First-principles data

At the rev-vdW-DF2//r²SCAN+rVV10 level, the reaction SnCl3* + H* → SnCl2* + HCl(g) (elimination from an adsorbed fragment; the group's Cl leaves with the other site's H) at two bonded surface atoms (Ge-SnCl3 and Ge-H) on H/Ge(110) surface, H-covered everywhere but the reaction site (slab model with a 1.36 nm² lateral cell) (remark: not checked against measurements) shows an overall reaction energy to separated products, best site found of 0.78 eV. According to HSE, O_i near the a-ZrO2/a-Al2O3 interface (2.7 Å from interface 1 inside amorphous ZrO2, coordinated by 1 Al + 1 O in the +2 charge state and by 3 Al in the -2 state, Fermi level at the a-ZrO2 valence-band maximum, isolated O2 molecule as reference) (remark: one site in one model; includes a wider rearrangement of the stack; not converged with the cell's size; its depth differs with its charge; not checked against measurements) has a formation energy, charge state -1 of 3.04 eV and a formation energy, charge state -2 of 4.45 eV.